DFT results

RuCo2Cu (space group P4/mmm), neutral Cu monovacancy, periodic cell with 32 atoms
functional: PBEsol+DMFT
maximum long-time d-shell magnetic moment in the paramagnetic phase: 1.118 μ_B
maximum equal-time d-shell moment: 1.745 μ_B

NaAg2Bi3ZrS8 (space group C2/m)
functional: DFT-HSE06
effective mass of electrons: 0.25 m_0

Sc2IrAl (space group P4/mmm)
functional: OFR2
mean atomic volume: 17.6 Å^3/atom

FePt3Ni4 (space group Immm), (010) surface, 5.6 Å film
functional: DFT-PBEsol
E_surf: 2.50 J/m²

Al3BN2P2 (space group P3m1), neutral interstitial O, 32-atom simulation cell, with respect to the elemental phases
functional: DFT-r2SCAN
E_f: -2.13 eV

Mg3Cu8In (space group Cm), neutral Mg monovacancy (next to 12 Cu, 1 In and 3 Mg), 36-atom simulation cell, with respect to the elemental phases
functional: SevenNet-0 (machine-learned potential)
E_f: 1.53 eV

Co2PtNi2Al5, (101)-oriented film, roughly 8 angstroms thick, using the ordered phase's crystallographic axes, outermost aluminum atoms replaced by copper
functional: DFT-r2SCAN
remark: doubtful
vacuum work function: 4.33 eV

Co3AgCu3 (space group Cm)
functional: DFT-PBEsol
mean atomic volume: 11.8 Å^3/atom

TiSn2S6, vanadium incorporated on the Sn sublattice in a sheet, with 12.5% vanadium
functional: DFT-r2SCAN
net magnetic moment of the simulation cell (spin only): 1 μ_B
largest local spin magnetic moment μ_spin: 1.092 μ_B

Hf2NbCN2 (space group I4mm), (110) surface, 11.2 Å film
functional: DFT-PBEsol
calculated energy gap: 0.00 eV

BiSbV2O8 (space group I-4)
functional: PET-MAD-S 1.6 (machine-learned potential)
mean atomic volume: 12.3 Å^3/atom

V2Pd (space group P4/nmm), (100) surface, 5.9 Å film
functional: r2SCAN+D3(BJ)
remark: doubtful
mean density of states in a window of roughly ±0.2 eV centred on EF: 0.674 states/eV per atom
near-EF spin polarization: 42.43 %
largest local spin magnetic moment μ_spin: 2.071 μ_B

Hf4Zr3N7 (space group C2/m)
functional: DFT-HSE06
mean density of states in a window of roughly ±0.4 eV centred on EF: 0.278 states/eV per atom

Hf2ZnSi (space group P21/m)
functional: DFT-PBEsol
calculated energy gap: 0.00 eV

MgLaSn2 (space group I-42m), Cd incorporated on the Mg sublattice, 1 out of 8
functional: DFT-HSE06
mean density of states in a window of roughly ±0.4 eV centred on EF: 0.231 states/eV per atom

FePt5 (space group C2/m), Co substituting for Pt (site 2 of 3), 1 in 40
functional: DFT-r2SCAN
mean density of states in a window of roughly ±0.4 eV centred on EF: 0.856 states/eV per atom
largest local spin magnetic moment μ_spin: 3.516 μ_B

BaRuPtO6 (space group P312), (11-20) surface, 10.5 Å film
functional: DFT-r2SCAN
conduction band minimum below the vacuum level: 5.33 eV

PdSnTe4 (space group P21/c)
functional: DFT-PBEsol
mean atomic volume: 28.4 Å^3/atom

Mg2Pt4AlSi3 (space group P-4m2), neutral Al-on-Mg antisite, 40-atom cell
functional: DFT-PBEsol
mean density of states in a window of roughly ±0.4 eV centred on EF: 0.395 states/eV per atom

Hf5TaRu6 (space group Immm), neutral Hf monovacancy (site 3 of 3), periodic cell with 24 atoms
functional: r2SCAN+rVV10
mean density of states in a window of roughly ±0.4 eV centred on EF: 0.235 states/eV per atom

LaCu2P2 (space group I4/mmm)
functional: PET-MAD-S 1.6 (machine-learned potential)
lowest zone-center optical phonon frequency (negative if imaginary): 93.54 1/cm

La2NiSn4 (010) (space group Amm2), 11.3 Å slab
functional: WC
remark: doubtful: it includes the strain energy of another functional's geometry
E_surf: 1.23 J/m²

CoPS (space group P21/c), (010) surface, 10.7 Å film
functional: DFT-r2SCAN
E_surf: 1.55 J/m²

rubidium tetracyanoborate (RbBC4N4) (space group I41/a), In incorporated on the B sublattice, 1 out of 4
functional: DFT-r2SCAN
substitution energy E_sub: 1.91 eV

SrMgPd2 (11-20) (space group R-3m), 9.0 Å slab
functional: DFT (LDA)
remark: doubtful: it includes the strain energy of another functional's geometry
E_surf: 1.03 J/m²

Sc3AsTe (space group P21/m)
functional: DFT-PBEsol
mean density of states in a window of roughly ±0.2 eV centred on EF: 0.842 states/eV per atom
Voigt–Reuss–Hill shear modulus: 40.85 GPa
Hill Young's modulus EH: 104.2 GPa
Voigt-Reuss-Hill Poisson ratio ν_VRH: 0.276
isotropic aggregate VP: 5.069 km s⁻¹
S-wave velocity of the polycrystalline material: 2.821 km s⁻¹

Ag4Zn8Ga (space group Pmm2)
functional: SG4
mean density of states in a window of roughly ±0.4 eV centred on EF: 0.273 states/eV per atom

Ba2In (space group Pnma), (100) surface, 7.8 Å film
functional: vdW-DF-cx
remark: doubtful: it includes the strain energy of another functional's geometry
E_surf: 0.77 J/m²

Co4Pt5Zn (110) (space group P4/mmm), 5.7 Å slab
functional: WC
vacuum work function: 5.03 eV

ZrTi2N4 (space group Cmcm)
functional: HISS
mean density of states in a window of roughly ±0.4 eV centred on EF: 0.015 states/eV per atom

ordered Hg0.5Zn0.5S, (110)-oriented film, roughly 8 angstroms thick, using the ordered phase's crystallographic axes, outermost sulfur atoms replaced by tellurium
functional: N12-SX
conduction band minimum below the vacuum level: 3.26 eV

BaAuIn2Si (space group I4mm), neutral Si antisite on the Au site, 25-atom simulation cell, with respect to the elemental phases
functional: r2SCAN+SOC
remark: doubtful: it includes the strain energy of another functional's geometry
E_f: 1.50 eV